Computed values

formula, symmetry, method, result
Y2AuGa7, P4mm, r2SCAN, DOS(EF) 0.20 per eV per atom
KSbF5, Cm, r2SCAN, r²SCAN energy gap without spin-orbit interaction 3.81 eV
LaNiIrGe2, P4/nmm, r2SCAN, K0 141 GPa
tetragonal TiIr, -, r2SCAN, absorption cross section per unit volume of a small sphere in water from 400 to 700 nm 8.2 μm²/μm³; absorption cross section per unit volume of a small sphere in water from 700 to 1350 nm 5.2 μm²/μm³
MnC10O2N8H8, P-1, r2SCAN+rVV10, mean Bader effective charge QB of Mn 1.64 e; mean Bader effective charge QB of C 0.89 e; mean Bader effective charge QB of O -0.65 e; mean Bader effective charge QB of N -1.26 e; mean Bader effective charge QB of H 0.10 e
SrAu2Al, Pnma, r2SCAN, mean Sr Bader volume 18.5 Å3; mean Au Bader volume 30.1 Å3; mean Al Bader volume 10.4 Å3
SrZnPoO5, C2/c, r2SCAN, hole effective mass along [010] 1.7 m_0; m* of holes at 10° from the normal to (100) 3.1 m_0; mh* (10° from c) 5.2 m_0
TiPd4Zn2Sn, P4/mmm, r2SCAN, single-crystal elastic constant C11 226 GPa; single-crystal elastic constant C12 91.5 GPa; single-crystal elastic constant C13 152 GPa; single-crystal elastic constant C33 153 GPa; single-crystal elastic constant C44 70.8 GPa; single-crystal elastic constant C66 12.3 GPa
KLi2BiCl6, R-3, r2SCAN+rVV10, Bi quadrupolar asymmetry parameter ηQ 0.00; abs(CQ) for Bi 39.6 MHz; highest pure quadrupole resonance frequency of bismuth 6.60 MHz; Vzz at the Cl nucleus 7.69 ×10²¹ V/m²; Cl quadrupolar asymmetry parameter ηQ 0.14; abs(CQ) for Cl 15.2 MHz
Ra2CaAmO6, P21/c, r2SCAN, ΔEf -2.8 eV per atom
NiPt6Ga, P4/mmm, r2SCAN, magnitude of the Ni spin magnetic moment with spin-orbit coupling 1.17 μ_B
Ti3Sn2V(PO4)6, R3, r2SCAN+U, minimum phosphorus–oxygen bond distance d_min 1.51 Å; minimum titanium–oxygen bond distance d_min 1.89 Å; minimum vanadium–oxygen bond distance d_min 1.94 Å; minimum tin–oxygen bond distance d_min 2.22 Å
ScMgPdSn, F-43m, r2SCAN, bare conduction-electron plasma energy Ep 4.97 eV; first (lowest) plasmon energy 12.82 eV; plasmonic FOM (−Re ε/Im ε) at 633 nm 0.25; opaque-surface solar absorptance α_sol 44 %; luminous transmittance of a 10 nm thick film 44 %; average interband contribution to Im(ε) in the 800–2500 nm range 28
HfFeRh4Zn2, P4/mmm, r2SCAN, "n(Hf 5d) per atom summed over filled states 3.0; hafnium 5d band centre (filled states only, Fermi level at zero) -3.11 eV; n(Fe 3d) per atom summed over filled states 6.4; iron 3d band centre (filled states only, Fermi level at zero) -3.66 eV; n(Rh 4d) per atom summed over filled states 8.5; rhodium 4d band centre (filled states only, Fermi level at zero) -2.55 eV"
NaTlMgBr6, P-31c, r2SCAN+rVV10, ΔEf -1.2 eV per atom
V3CrB4, Pmm2, r2SCAN, volume 9 A^3/atom